- MgIn4GaO8 (space group R3m): PBEsol R at 589 nm 3.431 %, refractive index n (λ = 589 nm) 1.375, optical extinction coefficient at a wavelength of 589 nm 0.235, refractive index n (λ = 193 nm) 2.195, optical extinction coefficient at a wavelength of 193 nm 0.892
- tetragonal intermetallic RuAl₂ (space group I4/mmm): r2SCAN R at 589 nm 41.70 %, refractive index n (λ = 589 nm) 4.419, refractive index n (λ = 193 nm) 2.100, optical extinction coefficient at a wavelength of 193 nm 2.538
- orthorhombic MgSc₂SnSi (magnesium scandium tin silicide) (space group Pmc2₁): PBEsol R at 589 nm 50.89 %, refractive index n (λ = 589 nm) 2.986, optical extinction coefficient at a wavelength of 589 nm 2.904, refractive index n (λ = 193 nm) 1.065, optical extinction coefficient at a wavelength of 193 nm 2.501
- trigonal AgAlS₂ (silver aluminum sulfide) (space group P3m1), Ca substitutional on Ag (CaAg), 11.1% Ca doping: r2SCAN R at 589 nm 21.25 %, refractive index n (λ = 589 nm) 2.709, optical extinction coefficient at a wavelength of 589 nm 0.061, refractive index n (λ = 193 nm) 2.527, optical extinction coefficient at a wavelength of 193 nm 1.851
- triclinic SnPtTe₄ (tin platinum telluride) (space group P1̄): r2SCAN+rVV10 R at 589 nm 52.45 %, refractive index n (λ = 589 nm) 4.075, optical extinction coefficient at a wavelength of 589 nm 2.920, refractive index n (λ = 193 nm) 1.124, optical extinction coefficient at a wavelength of 193 nm 2.025
- monoclinic intermetallic MoCu₅ (space group P2/m): r2SCAN R at 589 nm 51.67 %, refractive index n (λ = 589 nm) 3.552, optical extinction coefficient at a wavelength of 589 nm 2.945, refractive index n (λ = 193 nm) 1.522, optical extinction coefficient at a wavelength of 193 nm 1.842
- Mg2GeO4 (space group I41/amd), Ti substituting for Mg, 1 in 8: PBEsol (remark: doubtful: the moment doesn't fit the electron count, so bands are partly filled on this k-mesh) R at 589 nm 2.652 %, refractive index n (λ = 589 nm) 1.375, optical extinction coefficient at a wavelength of 589 nm 0.095, refractive index n (λ = 193 nm) 1.907, optical extinction coefficient at a wavelength of 193 nm 0.566
- W2Si (space group P-31m): mBEEF R at 589 nm 51.84 %, refractive index n (λ = 589 nm) 4.692, optical extinction coefficient at a wavelength of 589 nm 2.563, refractive index n (λ = 193 nm) 1.564, optical extinction coefficient at a wavelength of 193 nm 2.763
- triclinic MgZn₃Cd₂S₄Se₂ (space group P1): SCAN0 R at 589 nm 14.50 %, refractive index n (λ = 589 nm) 2.230, optical extinction coefficient at a wavelength of 589 nm 0.000, refractive index n (λ = 193 nm) 2.993, optical extinction coefficient at a wavelength of 193 nm 1.103
- MgBeZn2O4 (space group I-42m), Au substituting for Mg, 1 in 4: TASK R at 589 nm 7.582 %, refractive index n (λ = 589 nm) 1.702, optical extinction coefficient at a wavelength of 589 nm 0.256, refractive index n (λ = 193 nm) 1.880, optical extinction coefficient at a wavelength of 193 nm 0.322
- orthorhombic Mg₂NbAs₃ (magnesium niobium arsenide) (space group Cmc2₁): PBEsol R at 589 nm 43.74 %, refractive index n (λ = 589 nm) 3.090, optical extinction coefficient at a wavelength of 589 nm 2.290, refractive index n (λ = 193 nm) 1.332, optical extinction coefficient at a wavelength of 193 nm 2.233
- tetragonal intermetallic HfCo₄Ga₃ (space group P4/mmm): r2SCAN R at 589 nm 51.41 %, refractive index n (λ = 589 nm) 3.536, optical extinction coefficient at a wavelength of 589 nm 2.921, refractive index n (λ = 193 nm) 2.001, optical extinction coefficient at a wavelength of 193 nm 2.165
- cubic intermetallic Ta₇Ag (space group Im3̄m): SCAN R at 589 nm 64.73 %, refractive index n (λ = 589 nm) 2.776, optical extinction coefficient at a wavelength of 589 nm 4.150, refractive index n (λ = 193 nm) 1.401, optical extinction coefficient at a wavelength of 193 nm 2.889
- hexagonal intermetallic Sc₃PdPt₂Sn₃ (space group P6̄2m): r2SCAN R at 589 nm 53.62 %, refractive index n (λ = 589 nm) 4.105, optical extinction coefficient at a wavelength of 589 nm 3.057, refractive index n (λ = 193 nm) 1.511, optical extinction coefficient at a wavelength of 193 nm 2.251
- hexagonal Mg₃CuAl₃Ge₂ (magnesium copper aluminum germanide) (space group P6̄2m): PBEsol R at 589 nm 69.37 %, refractive index n (λ = 589 nm) 3.445, optical extinction coefficient at a wavelength of 589 nm 5.023, refractive index n (λ = 193 nm) 0.439, optical extinction coefficient at a wavelength of 193 nm 2.205
- orthorhombic intermetallic HfAl₂Ga (space group F222): r2SCAN R at 589 nm 47.35 %, refractive index n (λ = 589 nm) 4.536, refractive index n (λ = 193 nm) 1.121, optical extinction coefficient at a wavelength of 193 nm 2.761